Calculated properties

| Formula | Space group | Case | Functional | Remark | Surface energy γ [J/m²] |
|---|---|---|---|---|---|
| AgZnPSe4 | I-4 | (101) surface | r2SCAN+rVV10 | may be polar | 0.4 |
| BiInO3 | Pna21 | (100) surface | DFT (r2SCAN) | - | 0.9 |
| CsRbTlAsTe3 | P213 | (100) surface | r2SCAN+rVV10 | - | 0.2 |
| Pd5Ag3Au4 intermetallic | P-4m2 | (113) surface plane | DFT (r2SCAN) | - | 1.2 |
| Ga2ZnGeN4 | Pmn21 | (230) surface plane | DFT (r2SCAN) | - | 1.8 |
| V7SbO20 | P4/n | (101) surface | r2SCAN+rVV10 | - | 0.7 |
| Cr4CN3 | P-6m2 | (40-41) surface | DFT (r2SCAN) | - | 2.2 |
| vanadium iridium silicide V6IrSi | F4132 | (311) surface plane | DFT (r2SCAN) | - | 3.0 |
| Cu3LiK6Si2As6 | R32 | (02-21) surface plane | r2SCAN+rVV10 | - | 0.5 |
| titanium niobium oxide Ti2Nb2O9 | Pmmn | (010) surface plane | DFT (r2SCAN) | - | 0.7 |
| zinc molybdenum oxide Zn2Mo3O8 | P63mc | (10-12) surface plane | r2SCAN+U | may be polar | 1.4 |
| AlLiSi3C4 | Pmn21 | (010) surface plane | DFT (r2SCAN) | - | 1.4 |
| iron iridium boride Fe5IrB2 | Amm2 | (001) surface plane | DFT (r2SCAN) | - | 2.5 |
| tungsten rhenium boride W2Re6B | P-3m1 | (10-10) surface plane | DFT (r2SCAN) | - | 2.7 |
| Sc3As2Te | P63/mmc | (10-10) surface | DFT (r2SCAN) | - | 0.9 |
| thulium bismuth oxide TmBiO3 | R-3 | (0001) surface plane | DFT (r2SCAN) | - | 0.2 |